First-principles data

HSE06 gives intermetallic Ba2CuAu [P63/mmc] an electronic density of states near the Fermi level (within about 0.2 eV) of 0.502 states/eV per atom.
r²SCAN predicts that Mg2La2Ag3AuAl2 [C2] has an electronic density of states near the Fermi level (within about 0.2 eV) of 0.719 states/eV per atom.
PBEsol gives the hafnium sulfide Hf2S [P63/mmc] (+1.2% uniaxial strain parallel to [11-20]) (remark: doubtful) an electronic density of states near the Fermi level (within about 0.2 eV) of 0.436 states/eV per atom.
r²SCAN gives the yttrium zirconium nitride YZr2N3 [I4/mmm] (biaxial ε∥ = +0.5%, (001) plane) an electronic density of states near the Fermi level (within about 0.2 eV) of 0.264 states/eV per atom, an E_strain of 1.038 meV/atom and a ⟨σ∥⟩ (tension positive) of 2.567 GPa.
WC predicts that intermetallic Pt2Ag5 [C2/m] has an electronic density of states near the Fermi level (within about 0.2 eV) of 0.339 states/eV per atom.
HSE12 gives In2GaAs2Sb [P3m1] (-1.6% uniaxial strain parallel to [0001]) an electronic density of states near the Fermi level (within about 0.2 eV) of 0.028 states/eV per atom.
vdW-DF-cx gives intermetallic InNbCu4 [F-43m] (remark: doubtful: a missing or small moment may come from starting with too little spin, or none) an electronic density of states near the Fermi level (within about 0.2 eV) of 1.196 states/eV per atom and a highest spin magnetic moment among all atomic sites of 0.001 μ_B.
PBEsol predicts that intermetallic Ti3NbIr2 [Cmmm] has an electronic density of states near the Fermi level (within about 0.2 eV) of 0.533 states/eV per atom, a free-carrier plasma energy averaged over all directions of 4.468 eV and an orientationally averaged ρλ figure of merit of 12.56 10⁻¹⁶ Ω m².
PBEsol predicts that the iridium carbide IrC [P63/mmc] has an electronic density of states near the Fermi level (within about 0.2 eV) of 0.744 states/eV per atom and a mean Fermi speed of 3.688 10⁵ m/s.
MS-PBEl gives BaHfBi2 [R-3m] (+2% biaxial strain in the (0001) plane, other dimensions held) an electronic density of states near the Fermi level (within about 0.2 eV) of 0.244 states/eV per atom, a mean Fermi speed of 5.389 10⁵ m/s, an E_strain of 6.971 meV/atom and a ⟨σ∥⟩ (tension positive) of 1.736 GPa.
LDA gives the indium arsenide In3As2 [R-3m] (lattice fixed to that of Sc3As2) an electronic density of states near the Fermi level (within about 0.2 eV) of 0.434 states/eV per atom.
vdW-DF3-opt2 predicts that TiMo2Si2C5 [P3m1] has an electronic density of states near the Fermi level (within about 0.2 eV) of 0.367 states/eV per atom.
r²SCAN predicts that the hafnium platinum copper silicide HfPtCuSi2 [I-4m2] has an electronic density of states near the Fermi level (within about 0.2 eV) of 0.227 states/eV per atom.
r²SCAN gives intermetallic CdAg [P4/nmm] (lattice fixed to that of AuAg) an electronic density of states near the Fermi level (within about 0.2 eV) of 0.255 states/eV per atom, a mean Fermi speed of 12.48 10⁵ m/s, a free-carrier plasma energy averaged over all directions of 9.217 eV, an unscreened plasma energy in the basal plane of 9.354 eV, an unscreened plasma frequency along c of 8.936 eV and an orientationally averaged ρλ figure of merit of 8.729 10⁻¹⁶ Ω m².
HSE06 predicts that intermetallic Ta5Pd2 [I4/mmm] has an electronic density of states near the Fermi level (within about 0.2 eV) of 0.684 states/eV per atom.
LAK gives intermetallic Ru7Rh [Cmm2] an electronic density of states near the Fermi level (within about 0.2 eV) of 0.808 states/eV per atom.
optB88-vdW gives NiAs-type IrSn [P63/mmc] (+1% biaxial strain in the (11-20) plane) an electronic density of states near the Fermi level (within about 0.2 eV) of 0.392 states/eV per atom, a mean Fermi speed of 7.720 10⁵ m/s, an E_strain of 2.225 meV/atom and a ⟨σ∥⟩ (tension positive) of 1.799 GPa.
PBEsol predicts that intermetallic Al4Pb [I4/m] has an electronic density of states near the Fermi level (within about 0.2 eV) of 0.441 states/eV per atom.
r²SCAN gives Sr2Zn2In2Al3Ga [C2] an electronic density of states near the Fermi level (within about 0.2 eV) of 0.261 states/eV per atom.
r²SCAN predicts that AgAlGe [F-43m] has an electronic density of states near the Fermi level (within about 0.2 eV) of 0.188 states/eV per atom and a mean Fermi speed of 7.920 10⁵ m/s.
r2SCAN+D3(BJ) predicts that the barium gallium silicide BaGaSi [P-6m2] has an electronic density of states near the Fermi level (within about 0.2 eV) of 0.414 states/eV per atom, a mean Fermi speed of 5.109 10⁵ m/s, a free-carrier plasma energy averaged over all directions of 3.504 eV, an unscreened plasma energy in the basal plane of 3.986 eV, an unscreened plasma frequency along c of 2.249 eV and an orientationally averaged ρλ figure of merit of 22.73 10⁻¹⁶ Ω m².
r²SCAN gives the yttrium rhodium boride YRh2B2 [Fddd] an electronic density of states near the Fermi level (within about 0.2 eV) of 0.395 states/eV per atom.
MS0 predicts that intermetallic WCo2 [Fd-3m] (lattice fixed to that of TaCo2) has an electronic density of states near the Fermi level (within about 0.2 eV) of 1.002 states/eV per atom, a spin polarization near EF of 17.69 % and a highest spin magnetic moment among all atomic sites of 1.611 μ_B.
LDA gives intermetallic LaRhIn2 [Cmcm] an electronic density of states near the Fermi level (within about 0.2 eV) of 0.458 states/eV per atom.
rMS-RPBEl predicts that intermetallic LaNiIn3 [I-4m2] has an electronic density of states near the Fermi level (within about 0.2 eV) of 0.627 states/eV per atom.
optB86b-vdW+U predicts that Ca2GaAl [R3m] has an electronic density of states near the Fermi level (within about 0.2 eV) of 0.618 states/eV per atom and a mean Fermi speed of 3.839 10⁵ m/s.
rMS-RPBEl gives intermetallic YAuZn2Ga [I-4m2] an electronic density of states near the Fermi level (within about 0.2 eV) of 0.464 states/eV per atom.
r²SCAN predicts that the indium aluminum phosphide In2AlP3 [P-3m1] (biaxial ε∥ = -3%, (0001) plane) has an electronic density of states near the Fermi level (within about 0.2 eV) of 0.433 states/eV per atom, a free-carrier plasma energy averaged over all directions of 5.262 eV, an unscreened plasma energy in the basal plane of 5.381 eV, an unscreened plasma frequency along c of 5.015 eV, an orientationally averaged ρλ figure of merit of 13.33 10⁻¹⁶ Ω m² and a ρλ figure of merit for basal-plane transport of 12.33 10⁻¹⁶ Ω m².
r²SCAN predicts that the calcium oxide CaO2 [I41/amd] (remark: doubtful) has an electronic density of states near the Fermi level (within about 0.2 eV) of 0.054 states/eV per atom.
r²SCAN gives intermetallic CaNiZnAl2 [I4mm] an electronic density of states near the Fermi level (within about 0.2 eV) of 0.536 states/eV per atom, a Hill shear modulus of 34.50 GPa, an E_VRH of 90.07 GPa, an elastic constant C11 of 110.2 GPa, an elastic constant C12 of 52.04 GPa and an elastic constant C13 of 64.15 GPa.
SCAN predicts that La2Ir2Ni [Immm] has an electronic density of states near the Fermi level (within about 0.2 eV) of 0.457 states/eV per atom.
OFR2 gives intermetallic Pd3InSnBi [R3] (lattice fixed to that of Au3InSnBi) an electronic density of states near the Fermi level (within about 0.2 eV) of 0.415 states/eV per atom.